Computed values

wurtzite GaN, point defect Auᵢ, charge 0, spin 1/2, about C1 symmetry, nucleus: Ga with 4 N at 1.93 to 1.95 Å, 4.92 Å from the atom with the most spin
functional: r²SCAN on HSE06 geometries
⁶⁹Ga quadrupole coupling constant: 2.74 MHz
∫(ρ↑ − ρ↓) dV over the atom's Voronoi cell: 0.011 electrons

β-Ga₂O₃ (C2/m), V_Ga-Sn_Ga pair, charge 0, spin 1, on the Ga site with 4 O at a mean 1.84 Å and the Ga site with 4 O at a mean 1.84 Å, about C2h symmetry, nucleus: Ga with 6 O at 1.92 to 2.08 Å, 1.98 Å from the atom with the most spin, mean of 4 alike
functional: HSE06
⁶⁹Ga quadrupole coupling constant: 12.4 MHz
EFG asymmetry (V_xx − V_yy)/V_zz: 0.20
∫(ρ↑ − ρ↓) dV over the atom's Voronoi cell: -0.007 electrons
net s-electron spin within the atom's projector augmented-wave sphere: -0.005 electrons
net p-electron spin within the atom's projector augmented-wave sphere: -0.007 electrons
d-projected spin magnetization within the atom's PAW sphere: 0.001 electrons